ordered Mg₀.₂₅Cd₀.₅Hg₀.₂₅Te (Cm, No. 8) (-2.4% axial strain in the [001] direction) was studied in WC, where its average electron effective mass equals 0.07 m_e. Cu₃NaO₂ (R-3m, No. 166) was studied in WC, where its average electron effective mass equals 2.38 m_e. Within GGA-PBE, a nanosheet of InSbSeTe₂ (remark: doubtful) is found to have an average electron effective mass of 0.26 m_e. Tl₃AsS₃ (R3m, No. 160) (shear strain of +2.25% between the [0001] and [11-20] directions) was studied in GGA-PBE, where its average electron effective mass equals 0.33 m_e. Within LAK, KLaSTe (R3m) is found to have an average electron effective mass of 0.68 m_e. Within SCAN, SnTiBa₂O₆ (P4/mmm, No. 123) is found to have an average electron effective mass of 0.39 m_e. In2GaAlO6 (Cm) (+4.5% biaxial strain in the (001) plane, other dimensions held) was studied in GGA-PBEsol, where its average electron effective mass equals 0.18 m_e. ordered Hf₀.₅Zr₀.₅O₂ (P-4m2, No. 115) (shear strain of +3.38% between the [110] and [001] directions) was studied in AM05, where its average electron effective mass equals 0.82 m_e. ordered Ga₀.₈Al₀.₂P₀.₈As₀.₂ (Imm2, No. 44) (-0.8% biaxial strain parallel to (001)) was studied in GGA-PBEsol, where its average electron effective mass equals 0.35 m_e. Within RPBE, ordered Zr₀.₅Ti₀.₅O₂ (P-4m2, No. 115) (at a pressure of 4 GPa) (remark: doubtful) is found to have an average electron effective mass of 1.03 m_e. Within DFT-LDA, SnHgPb₄Te₆ (P-3m1, No. 164) (remark: doubtful: the gap is so narrow that the bands may be inverted) is found to have an average electron effective mass of 0.14 m_e. ordered CuIn₀.₅Al₀.₅O₂ (C2/m, No. 12) (+0.5% biaxial strain parallel to (001)) was studied in AM05, where its average electron effective mass equals 0.52 m_e. GePSe₃ (C2/m, No. 12) was studied in rev-vdW-DF2, where its average electron effective mass equals 0.20 m_e. Within GGA-PBE, ordered AlP₀.₅As₀.₅ (P3m1, No. 156) (shear strain of +2.4% between the [0001] and [1-100] directions) (remark: doubtful) is found to have an average electron effective mass of 0.41 m_e. Within GGA-PBEsol, BWO (Aea2, No. 41) (+0.8% axial strain in the [001] direction) (remark: doubtful) is found to have an average electron effective mass of 1.71 m_e. zinc blende aluminium phosphide (F-43m, No. 216) was studied in r²SCAN, where its average electron effective mass equals 0.32 m_e. Within GGA-PBEsol, aluminium tantalate (Cmc2₁, No. 36) (remark: doubtful) is found to have an average electron effective mass of 2.07 m_e. ordered In₀.₇₅Al₀.₂₅P (Amm2, No. 38) (+1% axial strain in the [010] direction) was studied in GGA-PBE, where its average electron effective mass equals 0.08 m_e. Within GGA-PBE, ordered Sc₀.₅In₀.₅N (Cm, No. 8) (-3.6% axial strain in the [100] direction) (remark: doubtful) is found to have an average electron effective mass of 0.38 m_e. Within mBJ, matlockite-type BaFI (P4/nmm) (-0.8% uniaxial strain along [100]) is found to have an average electron effective mass of 0.53 m_e. SnMgS₂ (P4mm, No. 99) was studied in rev-vdW-DF2, where its average electron effective mass equals 0.35 m_e. Within DFT-LDA, Ruddlesden-Popper MnSr₂O₄ (shear strain of +3.38% between the [100] and [001] directions) (remark: doubtful) is found to have an average electron effective mass of 0.39 m_e. Te₃MoO₁₂ (R-3, No. 148) (+0.5% biaxial strain parallel to (0001)) was studied in optB88-vdW, where its average electron effective mass equals 0.58 m_e. Within GGA-PBE, ZrSiC2 (P3m1) (remark: doubtful) is found to have an average electron effective mass of 0.74 m_e.